Simulation summary

RbK2Cl3 in Immm, (010) surface, 9.5 Å film by LDA (remark: doubtful: it includes the strain energy of another functional's geometry) => surface energy 0.18 J/m²
SnPd5 in No. 12, (1 0 0) face, 8.3 Å film by PBEsol => surface energy 1.79 J/m²
ordered Y2ZnSn0.5Si0.5N4 in No. 8 by PBEsol => density 4.955 g/cm³, mean distance to the nearest neighbour 1.975 Å, lattice constant a 10.56 Å, lattice constant b 6.980 Å, lattice constant c 8.428 Å, β of the conventional cell 126.5 °
BiPd9Fe2 in No. 123 by PBEsol => density of states within about 0.4 eV of the Fermi level 0.895 states/eV per atom, spin polarisation near the Fermi level -41.00 %, largest spin moment on one atom 3.386 μB
InIr in No. 12 by HSE06 => density of states within about 0.2 eV of the Fermi level 0.386 states/eV per atom
CoSn2 in I4/mcm, Sc substituting for Co, 1 in 8 by AM05 => density of states within about 0.4 eV of the Fermi level 0.628 states/eV per atom
K2MoOF5 in I4mm by LDA => largest spin moment on one atom 0.814 μB, hole mass (harmonic mean over directions) 7.725 m_e
Pd3Co4Fe3 in No. 156, copper atom occupying a palladium lattice site (Cu_Pd) (site 3 of 3), 11.1% Cu by PBEsol => density of states within about 0.4 eV of the Fermi level 1.111 states/eV per atom, spin polarisation near the Fermi level -56.26 %, largest spin moment on one atom 2.624 μB
AlAu2, thin film exposing the (110) face, about 10 Å thick by HSE06 => density of states within about 0.2 eV of the Fermi level 0.200 states/eV per atom
VTi3C3 in No. 63, (0 0 1) face, 6.5 Å film by r²SCAN => work function 4.06 eV
Cd8S4SeTe3 in Pm, As substituting for S (site 2 of 4), 1 in 8 by PBEsol => substitution energy 1.77 eV
Sn2ZnHf6 in No. 189 by PBEsol => elastic constant C33 154.9 GPa, elastic constant C44 84.01 GPa, Poisson's ratio (Hill average) 0.276, longitudinal speed of sound in a polycrystal 4.159 km/s, transverse speed of sound in a polycrystal 2.313 km/s, elastic Debye temperature 279.2 K
AlZnBa2 in No. 160, gallium atom occupying an aluminum lattice site (Ga_Al), 1 in 7 by vdW-DF2 => density of states within about 0.4 eV of the Fermi level 1.165 states/eV per atom
Al12Mo in No. 204, neutral aluminum-on-molybdenum antisite defect (Al_Mo), 52-atom cell by r²SCAN => density of states within about 0.4 eV of the Fermi level 0.292 states/eV per atom
ScBa2SbO6 in No. 225, tin atom occupying an antimony lattice site (Sn_Sb), 1 in 4 by WC (remark: doubtful) => net spin moment of the cell 0.003 μB, largest spin moment on one atom 0.000 μB
Sc4SnSbTe2 in P2/m, Br substituting for Te (site 1 of 2), 12.5% Br by HSE06 => density of states within about 0.4 eV of the Fermi level 0.319 states/eV per atom
ordered Hf0.5Zr0.5S3, 2D form by HSE06 => calculated band gap 1.94 eV
ZnFe in No. 123, (1 1 0) face, 10.7 Å film by r2SCAN+rVV10 => net magnetic moment 1.29 μB per atom
ordered In0.6Al0.4P0.8Sb0.2 in No. 160, (11-20) face, 8.3 Å film by HSE06 => calculated smallest direct gap 1.987 eV
Sn2PbSe2Te in No. 156 by r²SCAN => formation energy -0.44 eV per atom
ordered BaS0.2Se0.8 in No. 71 by r²SCAN => hole mass (harmonic mean over directions) 0.554 m_e
AuCa2O2Br in No. 166, neutral vacant gold site (Va_Au), 24-atom cell, from the pure elements by r²SCAN => formation energy 2.41 eV
ordered Zn0.6Cd0.4S0.8Se0.2 in No. 1 by WC (remark: doubtful: it includes the strain energy of another functional's geometry) => energy of mixing from Cd5S4Se and Zn5S4Se in the I-4 structure 7.498 meV/atom
BiZnPd5 in No. 123, phosphorus atom occupying a bismuth lattice site (P_Bi), 1 in 4 by HSE06 => density of states within about 0.4 eV of the Fermi level 0.272 states/eV per atom